LAK on r2SCAN geometries predicts that a Ga atom (bonded to 4 O; 3.67 Å from the defect) at interstitial H (charge -1; as H on metal; nearest metals Zn at 1.8 Å, In at 1.8 Å, Ga at 2.5 Å, Ga at 3.1 Å and In at 3.2 Å) in amorphous In-Ga-Zn-O (In:Ga:Zn = 2:2:1) (remark: such values missed their lab check; a learned potential made the glass; usually not the lowest form at this charge) has a ⁷¹Ga C_Q of 13.6 MHz.
LAK on r2SCAN geometries gives a Ga atom (bonded to 6 O at 1.88 to 2.16 Å) in amorphous In-Ga oxide (In:Ga = 1:1) (defect-free, quenched sample 1) (remark: such values missed their lab check; a learned potential made the glass) a ⁷¹Ga C_Q of -21.5 MHz.
HSE06 on r2SCAN geometries gives a Ga atom (bonded to 4 O; 3.44 Å from the defect) at an O vacancy holding one H (charge -1; as H on metal; the missing O was bonded to 2 In and 1 Ga; nearest metals In at 1.4 Å, In at 1.9 Å, Ga at 2.2 Å, In at 3.4 Å and In at 3.4 Å) in indium gallium oxide (amorphous, 2 In per 1 Ga) (remark: such values missed their lab check; a learned potential made the glass; metals trap two of the electrons, and in HSE06 such forms are almost never as stable as charge +1) a ⁷¹Ga C_Q of -14.6 MHz.
HSE06 on r2SCAN geometries gives a Ga atom (bonded to 4 O and 1 H; to 5 O without the defect; 1.79 Å from the defect) at interstitial H (charge -1; as H on metal; nearest metals Zn at 1.6 Å, Ga at 1.8 Å, In at 3.1 Å, Ga at 3.2 Å and Ga at 3.2 Å) in amorphous In-Ga-Zn-O (In:Ga:Zn = 1:2:1) (remark: such values missed their lab check; a learned potential made the glass; usually not the lowest form at this charge) a ⁷¹Ga C_Q of -20.1 MHz.
LAK on r2SCAN geometries predicts that a Ga atom (bonded to 4 O at 1.83 to 1.85 Å) in amorphous InGaZnO4 (cooled at 270 K/ps) (defect-free, quenched sample 1) (remark: such values missed their lab check; a learned potential made the glass) has a ⁷¹Ga C_Q of -15.1 MHz.
HSE06 on r2SCAN geometries gives a Ga atom (with a share of the trapped electrons; neighbours O at 1.88, 1.89 and 1.95 Å; nearest metal Ga at 2.57 Å; 1.76 Å from the defect) at an O vacancy (charge 0; the missing O was bonded to 2 Ga and 1 Zn; nearest metals Ga at 1.5 Å, Ga at 1.8 Å, Zn at 2.7 Å, Ga at 3.4 Å and Zn at 3.5 Å) in amorphous In-Ga-Zn-O (In:Ga:Zn = 1:3:2) (remark: such values missed their lab check; a learned potential made the glass) a ⁷¹Ga C_Q of -21.8 MHz and an electric field gradient asymmetry parameter of 0.73.
HSE06 on r2SCAN geometries gives a Ga atom (bonded to 4 O; 3.97 Å from the defect) at an O vacancy holding two H (charge 0; as two H on metals; the missing O was bonded to 3 Ga; nearest metals Ga at 1.9 Å, Ga at 2.0 Å, Ga at 2.4 Å, Ga at 3.3 Å and Ga at 3.4 Å) in gallium zinc oxide (amorphous, 2 Ga per 1 Zn) (remark: such values missed their lab check; a learned potential made the glass) a ⁷¹Ga C_Q of -25.4 MHz.
LAK on r2SCAN geometries gives a Ga atom (bonded to 6 O; to 5 O without the defect; 3.95 Å from the defect) at an O vacancy holding one H (charge -1; as H on metal; the missing O was bonded to 3 In and 1 Ga; nearest metals Ga at 1.3 Å, In at 1.7 Å, In at 2.6 Å, In at 2.6 Å and In at 3.7 Å) in indium gallium oxide (amorphous, 3 In per 1 Ga) (remark: such values missed their lab check; a learned potential made the glass; metals trap two of the electrons, and in HSE06 such forms are almost never as stable as charge +1) a ⁷¹Ga C_Q of -4.6 MHz.
r²SCAN gives a Ga atom (bonded to 5 O; 3.80 Å from the defect) at interstitial H (charge -1; as a hydroxyl; nearest metals Ga at 2.4 Å, In at 2.7 Å, In at 2.9 Å, Zn at 2.9 Å and In at 3.1 Å) in amorphous In-Ga-Zn-O (In:Ga:Zn = 2:1:1) (remark: such values missed their lab check; a learned potential made the glass; the structure isn't a minimum in HSE06; it may ionize in a larger cell; metals trap two of the electrons, and in HSE06 such forms are almost never as stable as charge +1; includes a lasting rearrangement of the glass) a ⁷¹Ga C_Q of 22.6 MHz and an electric field gradient asymmetry parameter of 0.59.
HSE06 on r2SCAN geometries gives a Ga atom (bonded to 5 O; 3.73 Å from the defect) at interstitial H (charge -1; as a hydroxyl; nearest metals Ga at 2.4 Å, In at 2.5 Å, In at 2.8 Å, Ga at 2.9 Å and Ga at 3.0 Å) in indium gallium oxide (amorphous, 1 In per 2 Ga) (remark: such values missed their lab check; a learned potential made the glass; it may ionize in a larger cell; metals trap two of the electrons, and in HSE06 such forms are almost never as stable as charge +1) a ⁷¹Ga C_Q of 8.7 MHz.
HSE06 on r2SCAN geometries gives a Ga atom (bonded to 4 O at 1.77 to 1.87 Å) in a-Ga2O3 (non-defective cell, melt-quench realization 4) (remark: such values missed their lab check; a learned potential made the glass) a ⁷¹Ga C_Q of -26.7 MHz.
HSE06 on r2SCAN geometries gives a Ga atom (bonded to 5 O; 2.93 Å from the defect) at an O vacancy holding two H (charge 0; as two H on metals; the missing O was bonded to 2 In, 1 Ga and 1 Zn; nearest metals In at 1.8 Å, Ga at 2.1 Å, Zn at 2.4 Å, In at 2.4 Å and In at 3.4 Å) in amorphous In-Ga-Zn-O (In:Ga:Zn = 2:3:1) (remark: such values missed their lab check; a learned potential made the glass) a ⁷¹Ga C_Q of 12.9 MHz.
r²SCAN gives a Ga atom (bonded to 4 O; 3.40 Å from the defect) at interstitial H (charge +1; as a hydroxyl; nearest metals Zn at 2.5 Å, Zn at 2.5 Å, Zn at 2.5 Å, In at 2.6 Å and Zn at 3.1 Å) in amorphous In-Ga-Zn-O (In:Ga:Zn = 1:3:6) (remark: such values missed their lab check; a learned potential made the glass) a ⁷¹Ga C_Q of -16.2 MHz and an electric field gradient asymmetry parameter of 0.21.
r²SCAN gives a Ga atom (bonded to 5 O; 3.65 Å from the defect) at an O vacancy holding one H (charge -1; as H on metal; the missing O was bonded to 1 In and 2 Ga; nearest metals Ga at 1.5 Å, In at 1.6 Å, Ga at 2.3 Å, Ga at 3.3 Å and Zn at 3.6 Å) in amorphous In-Ga-Zn-O (In:Ga:Zn = 1:4:1) (remark: such values missed their lab check; a learned potential made the glass; metals trap two of the electrons, and in HSE06 such forms are almost never as stable as charge +1) a ⁷¹Ga C_Q of 23.7 MHz and an electric field gradient asymmetry parameter of 0.27.
r²SCAN predicts that a Ga atom (bonded to 4 O; 3.92 Å from the defect) at an O vacancy holding one H (charge +1; as H on metal; the missing O was bonded to 3 In and 1 Ga; nearest metals In at 2.2 Å, In at 2.2 Å, In at 2.3 Å, Ga at 2.4 Å and In at 3.1 Å) in amorphous In-Ga-Zn-O (In:Ga:Zn = 4:1:1) (remark: such values missed their lab check; a learned potential made the glass) has a ⁷¹Ga C_Q of 14.0 MHz and an electric field gradient asymmetry parameter of 0.73.
r²SCAN gives a Ga atom (bonded to 4 O at 1.79 to 1.90 Å) (the higher in coupling of 2 such) in amorphous In-Ga-Zn-O (In:Ga:Zn = 3:2:1) (non-defective cell, melt-quench realization 1) (remark: such values missed their lab check; a learned potential made the glass) a ⁷¹Ga C_Q of 16.8 MHz and an electric field gradient asymmetry parameter of 0.22.